With PET-OMAD-S+D3(BJ) (machine-learned potential), we obtain for Cd3HgZnTe5 in Cm a Voigt–Reuss–Hill shear modulus of 13.73 GPa and a Young's modulus E in the Hill approximation of 37.51 GPa. With optB88-vdW, we obtain for a two-dimensional crystal of MoSeTe in R3m, no. 160 (2 layers thick) (remark: doubtful) an E_vac − E_VBM of 4.38 eV. Calculations on the InSb-I (110) surface (7.0 Å thick layer) with DFT (PBE) yield an EA of 4.26 eV. In the lab, it shows an electron affinity of 4.59 eV (single crystal, (110) face, photoelectric threshold minus gap). With PET-MAD-S 1.6 (machine-learned potential), we obtain for a neutral vacant Ge site (site 6 of 6) in ordered Si0.5Ge0.5 in P1, no. 1 (Si-rich limit, 36-atom supercell) an energy of formation of 3.33 eV.